Computed values

low-density a-InGaZnO4 (ρ = 4.75 g/cm³), Zn atom (neighbours O at 1.85, 1.85 and 2.09 Å; H at 1.68 Å; nearest metal Ga at 3.10 Å; 1.68 Å from the defect) at interstitial H (charge 0; as H on metal; nearest metals Zn at 1.7 Å, Ga at 2.0 Å, Zn at 3.3 Å, Zn at 3.7 Å and In at 3.7 Å) | HSE06 on r²SCAN geometries (remark: a learned potential made the glass; the structure isn't a minimum in HSE06; the isotropic part lacks core polarization; this form is never the stable one in HSE06) | isotropic ⁶⁷Zn hyperfine coupling constant: -91.0 MHz | smallest-magnitude principal value of the ⁶⁷Zn hyperfine tensor: -78.0 MHz | zinc-67 principal hyperfine parameter A of intermediate magnitude: -81.0 MHz | ⁶⁷Zn hyperfine coupling Azz (largest-magnitude principal value): -114 MHz
amorphous Ga-Zn-O with Ga:Zn = 1:5, Zn atom (neighbours O at 1.93, 1.93 and 1.94 Å; nearest metal Zn at 2.88 Å; 1.83 Å from the defect) at an O vacancy (charge +1; the missing O was bonded to 4 Zn; nearest metals Zn at 1.8 Å, Zn at 2.1 Å, Zn at 2.3 Å, Zn at 2.5 Å and Zn at 3.4 Å) | LAK on r²SCAN geometries (remark: not checked against measurements; a learned potential made the glass; the isotropic part lacks core polarization; this form is never the stable one in HSE06) | isotropic ⁶⁷Zn hyperfine coupling constant: 76.0 MHz | smallest-magnitude principal value of the ⁶⁷Zn hyperfine tensor: 67.0 MHz | zinc-67 principal hyperfine parameter A of intermediate magnitude: 71.0 MHz | ⁶⁷Zn hyperfine coupling Azz (largest-magnitude principal value): 89.0 MHz
amorphous Ga-Zn oxide (Ga:Zn = 1:2), Zn atom (neighbours O at 1.90, 1.95 and 1.99 Å; nearest metal Zn at 2.67 Å; 1.75 Å from the defect) with the most spin in its sphere at an O vacancy (charge +1; the missing O was bonded to 4 Zn; nearest metals Zn at 1.7 Å, Zn at 1.7 Å, Zn at 2.2 Å, Zn at 3.2 Å and Zn at 3.3 Å) | HSE06 on r²SCAN geometries (remark: not checked against measurements; a learned potential made the glass; the structure isn't a minimum in HSE06; the isotropic part lacks core polarization; this form is never the stable one in HSE06) | isotropic ⁶⁷Zn hyperfine coupling constant: 304 MHz | smallest-magnitude principal value of the ⁶⁷Zn hyperfine tensor: 290 MHz | zinc-67 principal hyperfine parameter A of intermediate magnitude: 293 MHz | ⁶⁷Zn hyperfine coupling Azz (largest-magnitude principal value): 329 MHz
amorphous phase of In-Ga-Zn-O with 1:3:6 cation stoichiometry, Zn atom (neighbours O at 1.88, 1.95, 1.99 and 2.14 Å; nearest metal Zn at 2.82 Å; 2.38 Å from the defect) at an O vacancy (charge +1; the missing O was bonded to 2 Ga and 2 Zn; nearest metals Ga at 1.9 Å, Zn at 2.4 Å, Zn at 2.4 Å, Ga at 2.7 Å and Ga at 3.5 Å) | HSE06 on r²SCAN geometries (remark: not checked against measurements; a learned potential made the glass; the isotropic part lacks core polarization; this form is never the stable one in HSE06) | isotropic ⁶⁷Zn hyperfine coupling constant: 4.5 MHz | smallest-magnitude principal value of the ⁶⁷Zn hyperfine tensor: 2.6 MHz | zinc-67 principal hyperfine parameter A of intermediate magnitude: 3.8 MHz | ⁶⁷Zn hyperfine coupling Azz (largest-magnitude principal value): 7.2 MHz
amorphous Ga-Zn-O with Ga:Zn = 1:1, Zn atom (neighbours O at 1.98, 2.00, 2.05 and 2.16 Å; H at 1.76 Å; nearest metal Ga at 3.05 Å; 1.76 Å from the defect) at interstitial H (charge 0; as H on metal; nearest metals Zn at 1.8 Å, Ga at 2.6 Å, Ga at 2.7 Å, Ga at 2.8 Å and Ga at 2.9 Å) | HSE06 on r²SCAN geometries (remark: a learned potential made the glass; the isotropic part lacks core polarization; this form is never the stable one in HSE06) | isotropic ⁶⁷Zn hyperfine coupling constant: 0.9 MHz | smallest-magnitude principal value of the ⁶⁷Zn hyperfine tensor: -2.6 MHz | zinc-67 principal hyperfine parameter A of intermediate magnitude: -14.5 MHz | ⁶⁷Zn hyperfine coupling Azz (largest-magnitude principal value): 19.6 MHz
amorphous In-Zn oxide (In:Zn = 1:2), Zn atom (neighbours O at 1.91, 1.93 and 2.05 Å; nearest metal Zn at 2.93 Å; 1.86 Å from the defect) at an O vacancy (charge +1; the missing O was bonded to 1 In and 2 Zn; nearest metals Zn at 1.9 Å, Zn at 1.9 Å, In at 2.1 Å, Zn at 3.3 Å and Zn at 3.4 Å) | LAK on r²SCAN geometries (remark: not checked against measurements; a learned potential made the glass; the isotropic part lacks core polarization; this form is never the stable one in HSE06) | isotropic ⁶⁷Zn hyperfine coupling constant: 97.0 MHz | smallest-magnitude principal value of the ⁶⁷Zn hyperfine tensor: 87.0 MHz | zinc-67 principal hyperfine parameter A of intermediate magnitude: 93.0 MHz | ⁶⁷Zn hyperfine coupling Azz (largest-magnitude principal value): 112 MHz